## In2Cs3Cl9 (R-3c, rhombohedral)
HSE06 results
calculated direct band gap: 4.94 eV
calculated SOC-corrected band gap: 4.94 eV

## HgAg2K2Cl6 (C2/m, monoclinic)
HSE06 results
calculated direct band gap: 3.47 eV
calculated SOC-corrected band gap: 3.23 eV
calculated min. direct gap (incl. SOC): 3.45 eV

## In2GaCl3 (P-1)
HSE06 results
calculated direct band gap: 1.74 eV
calculated SOC-corrected band gap: 1.60 eV

## Pa2TlNa3Se6 (C2/m, monoclinic)
r2SCAN+rVV10 results
calculated direct band gap: 0.66 eV
calculated SOC-corrected band gap: 0.50 eV

## PaRbI6 (C2/m, monoclinic)
HSE06 results
calculated direct band gap: 2.35 eV
calculated SOC-corrected band gap: 2.15 eV
calculated min. direct gap (incl. SOC): 2.15 eV

## FeCaBaN2 (C2/m, monoclinic)
r2SCAN results
calculated direct band gap: 1.08 eV

## Ba2NiB2O6 (C2/m, monoclinic)
HSE06 results
calculated direct band gap: 5.26 eV

## Ni2MnSnO6 (R3)
HSE06 results
calculated direct band gap: 2.59 eV
calculated SOC-corrected band gap: 2.37 eV

## TaNiO4 (P2/c, monoclinic)
HSE06 results
calculated direct band gap: 1.90 eV
calculated SOC-corrected band gap: 1.58 eV

## CsK2OsO4 (I-4m2)
HSE06 results
calculated direct band gap: 1.78 eV

## CuGdOTe (P4/nmm, tetragonal)
HSE06 results
calculated direct band gap: 2.58 eV
calculated SOC-corrected band gap: 1.90 eV

## FrGaP (Immm)
HSE06 results
calculated direct band gap: 1.17 eV
calculated SOC-corrected band gap: 0.25 eV
calculated min. direct gap (incl. SOC): 1.17 eV

## Mn2NiSr8N8 (C2/m, monoclinic)
HSE06 results
calculated direct band gap: 0.86 eV

## HgCs6Cl8 (R-3, rhombohedral)
HSE06 results
calculated direct band gap: 4.44 eV
calculated SOC-corrected band gap: 4.37 eV
calculated min. direct gap (incl. SOC): 4.41 eV

## CsTeF5 (cesium pentafluorotellurate(IV)) (Pnma, orthorhombic)
r2SCAN results
calculated direct band gap: 5.48 eV
calculated SOC-corrected band gap: 5.41 eV

## CrKF6 (R-3, rhombohedral)
HSE06 results
calculated direct band gap: 2.82 eV

## FrMnMo2O8 (C2/m)
HSE06 results
calculated direct band gap: 3.19 eV
calculated SOC-corrected band gap: 3.16 eV

## K3BAs2 (C2/c)
HSE06 results
calculated direct band gap: 2.39 eV
calculated SOC-corrected band gap: 2.06 eV

## C20H13N3OS (P-1, triclinic)
HSE06 results
calculated direct band gap: 2.31 eV
calculated SOC-corrected band gap: 2.28 eV

## C5H10Cl3MoO2 (P-1, triclinic)
HSE06 results
calculated direct band gap: 3.12 eV

## Sn2HfF8 (C2/m, monoclinic)
HSE06 results
calculated direct band gap: 5.38 eV
calculated SOC-corrected band gap: 5.02 eV
calculated min. direct gap (incl. SOC): 5.35 eV

## PaFeH6 (R-3m)
HSE06 results
calculated direct band gap: 2.40 eV

## VAl2ZnO6 (C2/c, monoclinic)
HSE06 results
calculated direct band gap: 2.92 eV

## TiLu2O5 (Cmcm, orthorhombic)
HSE06 results
calculated direct band gap: 4.87 eV
calculated SOC-corrected band gap: 4.78 eV
calculated min. direct gap (incl. SOC): 4.85 eV

## MgCdZn2Se4 (I-42m)
HSE06 results
calculated direct band gap: 2.44 eV
calculated SOC-corrected band gap: 2.30 eV
calculated min. direct gap (incl. SOC): 2.30 eV

## KRbCs2F4 (P2/m, monoclinic)
r2SCAN results
calculated direct band gap: 6.35 eV

## CaGe3S4 (Cmcm)
HSE06 results
calculated direct band gap: 1.08 eV
calculated SOC-corrected band gap: 1.07 eV

## BiBO3 (P2/c)
r2SCAN results
calculated direct band gap: 3.32 eV
calculated SOC-corrected band gap: 2.52 eV

## SnPdF6 (R-3, rhombohedral)
HSE06 results
calculated direct band gap: 4.25 eV

## WCs3F8 (I-42m, tetragonal)
HSE06 results
calculated direct band gap: 3.75 eV

## RhPSe (Pbca, orthorhombic)
HSE06 results
calculated direct band gap: 1.84 eV
calculated SOC-corrected band gap: 1.53 eV

## CrSbPoO6 (P-31c)
HSE06 results
calculated direct band gap: 3.47 eV
calculated SOC-corrected band gap: 2.96 eV